Simulation summary

[PET-OMat-S (machine-learned potential)] Rb2SnMg2Te4 in C2/m: bulk modulus = 18 GPa
[DFT-PBEsol] CsBiTe2 in R-3m: bulk modulus = 27 GPa
[DFT-PBEsol] AuBr3Rb4 in Cmmm, No. 65: bulk modulus = 13 GPa
[PET-OMat-S (machine-learned potential)] Cd3MgSeTe3 in Amm2, No. 38: bulk modulus = 36 GPa
[PET-OMat-S (machine-learned potential)] AgYTe2 in R3m: bulk modulus = 12 GPa
[SevenNet-l3i5 (machine-learned potential)] CsTlK2I4 in P2/m: bulk modulus = 10 GPa
[DFT-PBEsol] Pt2RhTa3 in P4/mmm, No. 123: bulk modulus = 268 GPa
[DFT-PBEsol] Ag2O2Zn in Ibam, No. 72: bulk modulus = 46 GPa
[DFT-PBEsol] K2NaH2F in Cm: bulk modulus = 21 GPa
[DFT-PBEsol] CuLa3N in P4/mmm, No. 123: bulk modulus = 66 GPa
[PET-OMAD-S (machine-learned potential)] GaIn2AlN4 in I-4: bulk modulus = 159 GPa
[DFT-r2SCAN] rock salt CaSe in Fm-3m, No. 225: bulk modulus = 52 GPa; vs measured: bulk modulus = 49 GPa (rock-salt)
[DFT-PBEsol] Nb2CuSn in P4/mmm: bulk modulus = 166 GPa
[DFT-PBEsol] Al5As2P3 in Imm2, No. 44: bulk modulus = 81 GPa
[DFT-PBEsol] Ga2In2S5Se in C2, No. 5: bulk modulus = 81 GPa
[DFT-PBEsol] Al2PtTi in Fm-3m, No. 225: bulk modulus = 153 GPa